Calculated properties

Ti at the Σ3 (111)[1-10] symmetric tilt grain boundary in fcc Ir, substituting for Ir on the boundary plane, one solute atom per 0.77 nm² | DFT (r2SCAN) (remark: this method missed its lab check) | segregation energy from a substitutional site in bulk Ir (negative if bound): -0.09 eV